First-principles data

r2SCAN+rVV10 run on Hf2N2S (#164) finished: density ρ = 9.81 g cm⁻³, decomposition energy (negative if stable) = 15 meV atom⁻¹, cohesive energy = 7.25 eV atom⁻¹
r2SCAN run on NaBaCoH6 (#186) finished: density ρ = 3.66 g cm⁻³, decomposition energy (negative if stable) = 20 meV atom⁻¹, cohesive energy = 2.86 eV atom⁻¹
r2SCAN run on LaCu4Ga (Cmmm) finished: density ρ = 7.95 g cm⁻³, decomposition energy (negative if stable) = 8 meV atom⁻¹, cohesive energy = 4.00 eV atom⁻¹, electronic density of states at the Fermi level N(EF) = 0.49 per eV per atom
r2SCAN+rVV10 run on TlIBr (#139) finished: density ρ = 6.56 g cm⁻³, cohesive energy = 2.34 eV atom⁻¹, electronic density of states at the Fermi level N(EF) = 0.36 per eV per atom
r2SCAN run on ZrNbAs (#139) finished: density ρ = 7.78 g cm⁻³, decomposition energy (negative if stable) = 37 meV atom⁻¹, cohesive energy = 5.95 eV atom⁻¹, electronic density of states at the Fermi level N(EF) = 0.49 per eV per atom
PBEsol run on KAg2Sb (#11) finished: density ρ = 5.93 g cm⁻³, electronic density of states at the Fermi level N(EF) = 0.31 per eV per atom
r2SCAN run on TiCrP (#189) finished: density ρ = 5.72 g cm⁻³, decomposition energy (negative if stable) = -62 meV atom⁻¹, cohesive energy = 4.79 eV atom⁻¹, electronic density of states at the Fermi level N(EF) = 0.40 per eV per atom
r2SCAN+rVV10 run on potassium trichloride (#58) finished: density ρ = 2.15 g cm⁻³, decomposition energy (negative if stable) = 19 meV atom⁻¹, cohesive energy = 2.48 eV atom⁻¹
PBEsol run on CaMg7B2 (#156) finished: density ρ = 1.98 g cm⁻³, electronic density of states at the Fermi level N(EF) = 0.39 per eV per atom
r2SCAN run on Li5OsIrSi3 (#160) finished: density ρ = 5.68 g cm⁻³, decomposition energy (negative if stable) = 54 meV atom⁻¹, electronic density of states at the Fermi level N(EF) = 0.18 per eV per atom
r2SCAN run on Rb3YF6 (#148) finished: density ρ = 3.60 g cm⁻³, cohesive energy = 4.72 eV atom⁻¹
rev-vdW-DF2 run on ThNBr (P4/nmm) finished: density ρ = 8.55 g cm⁻³, decomposition energy (negative if stable) = -309 meV atom⁻¹